Computed values

Cu$_{2}$CdSnO$_{4}$ (space group No. 12)
functional: MACE-MPA-0 (machine-learned potential)
enthalpy of formation: -1.18 eV/atom

Al$_{4}$HfZrC$_{5}$ (space group No. 8), Sn$_{\mathrm{Al}}$ center (site 2 of 4), site fraction 1/12
functional: PBE
substitution energy: 2.03 eV

WTiSi4 (space group P-1)
functional: PBE
cell parameter a: 3.206 angstrom
cell parameter along the b axis: 4.611 angstrom
length of lattice vector c: 6.523 angstrom
ρ: 6.829 g/cm3
average nearest-neighbor distance: 2.637 angstrom
mean Ti–neighbor distance (10 nearest neighbors): 2.657 angstrom

SnSSe (space group No. 6), isolated sheet, N = 2 layers
functional: r2SCAN+D3(BJ)
ionization potential (IP): 6.37 eV

wurtzite indium antimonide (11$\bar{2}$0), 9.2 Å thick
functional: WC
electron affinity (EA): 3.61 eV
measured: InSb (F-43m): electron affinity 4.57 eV

NbMoSe$_{4}$ (space group No. 187), neutral Nb$_{\mathrm{Mo}}$ center, 24-atom supercell, elemental reference states
functional: PBE+rVV10L
remark: doubtful: it includes the strain energy of another functional's geometry
energy of formation: -0.51 eV

4H-CdI2 (space group P63mc), sheet, 1 layer
functional: PBE+D3(BJ)
electron affinity (EA): 3.83 eV

InGaPAs (space group P3m1), Se substituting for As (next to 1 Ga and 3 In), 1 in 8
functional: PBEsol
cell parameter a: 4.082 angstrom
length of lattice vector c: 13.43 angstrom
average distance from the dopant site to its 4 nearest neighbors: 2.650 angstrom
ΔV/V (per-atom volumes): 0.712 %

rutile tin dioxide
functional: HSE06@PBE
theoretical band gap: 2.72 eV
measured: band gap 3.7 eV (rutile, 0 K)

ScGe$_{2}$SbS$_{5}$ (space group No. 156)
functional: LDA
remark: doubtful: it includes the strain energy of another functional's geometry
enthalpy of formation: -0.80 eV/atom

SiGe$_{7}$ (space group No. 8), neutral Ge$_{\mathrm{i}}$ center, Si-rich environment, 32 atoms per supercell
functional: PBEsol
remark: doubtful: it includes the strain energy of another functional's geometry
energy of formation: 2.20 eV

W3Ge2Si4 (space group I4/mmm)
functional: PET-OMat-S (machine-learned potential)
single-crystal elastic constant C44: 149.0 GPa
Poisson's ratio (Voigt–Reuss–Hill average): 0.209